Computed values

Compound & Symmetry & Case & Method & Theoretical E_gap [eV] & experiment \\
\hline
c-boron nitride & - & under uniaxial strain of +1.2% in the [110] direction & HSE06 hybrid DFT & 5.7 & unstrained BN (cubic, F-43m): band gap 6.4 eV \\
MoCu & P-6m2 & - & GGA-PBE & 0.0 & - \\
S1 Se3 Sn1 Zr1 & P3m1 & - & HSE06@PBE & 1.2 & - \\
Fe3Rh & Fm-3m & on the lattice of Fe3Al & r2SCAN+rVV10 & 0.0 & - \\